[DFT (r2SCAN)] low-density a-InGaZnO4 model with ρ = 5.24 g·cm⁻³, O atom (bonded to 1 In and 2 Zn; 2.64 Å from the defect) at interstitial H (charge +1; as a hydroxyl; nearest metals Zn at 2.4 Å, Zn at 2.5 Å, In at 2.7 Å, Ga at 3.5 Å and In at 3.6 Å) (remark: not checked against measurements; a learned potential made the glass; without the cell's charged background, about 0.2 eV higher per unit of positive charge; with the core hole its sign may differ): ΔE_B(O 1s, initial state) with respect to the pristine-film O average = -0.69 eV, initial-state O 1s core-level binding energy shift relative to the same atom in the defect-free structure = 0.25 eV